A C atom (bonded to H, C and N; one of 2 alike) of intact adsorbed imidazole on dehydrated amorphous SiO₂ with strained, exposed Si sites and 1.4 free OH/nm² (adsorption density 0.69 nm⁻²) was studied in PBEsol ΔSCF on r2SCAN+rVV10 geometries (remark: not checked against measurements; one small patch, and a learned potential made the glass; the surface is metastable, as it has a lower form), where its core-level C 1s binding-energy shift (relative to C bonded to H, C and N in gaseous imidazole, a mean over 2 such atoms) equals 1.50 eV. Within r2SCAN ΔSCF on r2SCAN+rVV10 geometries, a C atom (bonded to H, 2 C and Ru; one of 8 alike) of intact adsorbed RuCp2 on HfO₂(001) (monoclinic, clean surface) (adsorption density 0.95 nm⁻²) (remark: not checked against measurements; the surface is metastable, as it has a lower form; a bond of the surface opens) is found to have a core-level C 1s binding-energy shift (relative to C bonded to H, 2 C and Ru in gaseous RuCp2) of 0.59 eV, an initial-state part of the C 1s shift (relative to C bonded to H, 2 C and Ru in gaseous RuCp2) of 1.48 eV and a final-state (screening) part of the C 1s shift (relative to C bonded to H, 2 C and Ru in gaseous RuCp2) of -0.89 eV.